First-principles data

Compound; Space group; System; Functional; Remark; Result
interstitially incorporated Ir in amorphous HfO2; -; charge -1, mean over cells' lowest sites; DFT-r2SCAN; a learned potential made the glass; "net atomic charge of Ir from Bader analysis -0.41 e; net spin moment 0 μ_B"
amorphous In-Ga-Zn oxide (In:Ga:Zn = 2:1:1); -; "O atom (bonded to 2 In and 2 Ga; to 1 In and 2 Ga without the defect; 3.10 Å from the defect) at an O vacancy holding two H (charge +2; as one H on metal and a hydroxyl; the missing O was bonded to 1 In, 1 Ga and 2 Zn; nearest metals In at 1.8 Å, Zn at 2.0 Å, Zn at 2.2 Å, Ga at 2.4 Å and Zn at 3.6 Å)"; DFT-r2SCAN; "such values missed their lab check; a learned potential made the glass"; "C_Q (e²qQ/h) of ¹⁷O 2.82 MHz; EFG asymmetry parameter η 0.29"
splitting of CH3CCHCCH* into CH3CCH* and CHC* on the NiSi2(111) surface with silicon as the outermost layer; -; -; harmonic transition-state theory on RPBE//rev-vdW-DF2; -; "log10 kf(200 °C) in s⁻¹ -5.6; log10 kf(300 °C) in s⁻¹ -2.2; log10 kf(400 °C) in s⁻¹ 0.2; log10(k_rev/s⁻¹) at 300 °C, per site at unit coverages 8.4"
free-standing (001) slab of polar orthorhombic (Pca21) HfO2 with 6 cation layers; -; polar axis c, with 1 HF taken up on each face per 26 Å² cell, faces named by its polarization as cut; one-shot HSE06 on r2SCAN+rVV10 orbitals and geometries; not checked against measurements; energy of the uncleaved crystal above the bulk monoclinic phase (space group P21/c) 71.9 meV per cation
the gas-phase dissociative ionization e⁻ + TiCl(OH)3 → Ti(OH)3⁺ + Cl + 2 e⁻; -; -; CCSD(T)//ωB97X-D3(BJ); "not checked against measurements; some of this molecule's thresholds have a large triples correction"; minimum energy thermochemically required for the reaction at 0 K 11.62 eV
Al3Ni2; P-3m1; C in an interstitial position (C_i), under 1 bar each of CH4 and H2, if no compound forms; PBEsol on rescaled r2SCAN geometries; not checked against measurements; "base-10 logarithm of the solid solubility of carbon at 100 °C in atoms per matrix atom -45.8; base-10 logarithm of the solid solubility of carbon at 400 °C in atoms per matrix atom -23.0; base-10 logarithm of the solid solubility of carbon at 800 °C in atoms per matrix atom -12.2"
gaseous C5Me5; -; name: pentamethylcyclopentadienyl radical; binary-encounter-Bethe (BEB) theory on Hartree-Fock orbitals with an ωB97M-V threshold; -; maximum of the total ionization cross section σ_ion(E) for electron collisions 23.9 Å²
gaseous Zr(NEtMe)⁻; -; triplet, anion of: (ethylmethylamido)zirconium; B2GP-PLYP-D3(BJ)//ωB97X-D3(BJ); "the singlet is spin-contaminated, so the true gap is probably about twice this; spin-contaminated; an electronic state is unsure"; ΔE_elec(singlet − triplet) 0.24 eV
amorphous indium gallium zinc oxide with an atomic ratio of In:Ga:Zn = 1:1:4; -; "Zn atom (with a share of the trapped electrons; neighbours O at 1.99, 1.99 and 2.01 Å; nearest metal Zn at 2.64 Å; 1.71 Å from the defect) at an O vacancy (charge 0; the missing O was bonded to 4 Zn; nearest metals Zn at 1.7 Å, Zn at 1.8 Å, Zn at 2.0 Å, Zn at 2.1 Å and Zn at 2.8 Å)"; LAK ΔSCF on r2SCAN geometries; "not checked against measurements; a learned potential made the glass"; core-electron binding energy shift ΔCEBE of Zn 2p from the Zn mean in the defect-free film -0.12 eV
gaseous NbBr⁻; -; sextet, anion of: niobium monobromide; r2SCAN-D4//ωB97X-D3(BJ); a ground state's spin is unsure; ΔE_elec (quartet − sextet) 0.44 eV
single gas-phase pair of neutral Cl and Rh atoms; -; lowest electronic state found, relative to the separate atoms; scalar-relativistic CCSD(T); not checked against measurements; "pair potential V(r) at r = 1.3 Å 23.67 eV; pair potential V(r) at r = 1.4 Å 13.70 eV; pair potential V(r) at r = 1.5 Å 7.228 eV; pair potential V(r) at r = 1.6 Å 3.036 eV; pair potential V(r) at r = 1.8 Å -1.337 eV; pair potential V(r) at r = 2 Å -2.908 eV"
β-Ga2O3; C2/m; Ag on Ga's site, in its lowest form at each charge; DFT-HSE06; "the supercell may bias an open shell's anisotropy; not checked against measurements"; "lowest diagonal component of the elastic dipole tensor in its principal axes, for charge state -1 and a Fermi level at the valence band edge (positive if it swells the crystal) 9.7 eV; intermediate principal double-force moment of the defect (elastic dipole, positive = expansive), charge -1, Fermi level at the top of the valence band 10.5 eV; largest elastic dipole eigenvalue at charge -1, Fermi energy at the valence-band maximum (positive if the lattice expands) 15.6 eV"
single C adatom on a freestanding 1T-PtSe2 monolayer; -; -; r2SCAN+rVV10; "the same atoms are lower as another defect; an unsure charge correction; such values missed their lab check"; "(+2/+1) charge transition level above the VBM -0.54 eV; (+2/+1) charge transition level below the CBM 2.11 eV; position of the +2/+1 defect transition level relative to E_vac -6.49 eV"
CdPt2Ca2; Immm; r2SCAN structure, axes a < b < c; r2SCAN with spin–orbit coupling; -; ⟨vF⟩ 7.17 ×10⁵ m/s
a 4-atom Ru cluster on bare monoclinic ZrO2(-111); -; lowest form found, unreacted with the surface; DFT-PBEsol; "the same calculation in r2SCAN+rVV10 missed its lab check; rests on an intact structure that is metastable against reacting with the surface"; "average adatom–adatom binding energy per atom of the cluster, isolated-adatom reference (positive = attractive) 1.29 eV; detachment energy of one atom to an isolated adatom 2.06 eV"
single gas-phase pair of neutral Ne and Fe atoms; -; lowest electronic state found, relative to the separate atoms; scalar-relativistic CCSD(T); not checked against measurements; "pair potential V(r) at r = 0.15 Å 9015.9 eV; pair potential V(r) at r = 0.2 Å 5120.6 eV; pair potential V(r) at r = 0.25 Å 3197.6 eV; pair potential V(r) at r = 0.3 Å 2152.4 eV; pair potential V(r) at r = 0.35 Å 1500.2 eV; pair potential V(r) at r = 0.4 Å 1030.2 eV"